DFT results

## MnSr3N3H in P63/m, double counting: fixed, kelvin: 600
PBEsol+DMFT at 600 K with a fixed double counting results
magnetic ions' share of the states at the poorer edge of the gap by DMFT, taken as 0 if there is no gap or a wide band sets it: 0.0 %